LAK run on hexagonal MnGa2Sn6 (P-62m, hexagonal) (remark: not the ground state; doubtful: it includes the strain energy of another functional's geometry) finished: energy of formation = 0.32 eV per atom